Q: What does PBEsol give for As3Nb3P2SbTa3 (#5)?
A: The volume is 17 Å³/atom.

Q: What does WC give for AsBiLu2 (#166)?
A: The density of states within about 0.2 eV of the Fermi level is 0.179 states/eV per atom and the mean Fermi velocity is 6.935 10⁵ m/s.

Task: estimate the PBEsol result for ZrRhAg2 (I4/mmm).
Answer: formation energy -0.4 eV/atom

Q: What does HSE06+D3(BJ) give for Ga4TeSeS2 (R3m) (remark: doubtful)?
A: The electron effective mass is 0.35 m_e.

Task: estimate the PBEsol result for AgRh2Y3 (#123) ((001) plane strained biaxially by +1.5%).
Answer: lattice constant a 3.463 Å, lattice constant c 10.40 Å, density 7.724 g/cm³, mean distance to the nearest neighbour 2.968 Å, shortest distance from Y to its first shell of neighbours 2.933 Å and longest distance from Y to its first shell of neighbours 3.463 Å

Task: estimate the LDA (VWN) result for Pd3Zn (#221) (biaxially strained by +1.5% in the (001) plane, cell otherwise fixed).
Answer: calculated band gap 0.0 eV

Q: What does HSEsol+SOC give for LiS2Y (#141)?
A: The volume is 20 Å³/atom.

Task: estimate the r2SCAN result for GaIn (#123).
Answer: volume 22 Å³/atom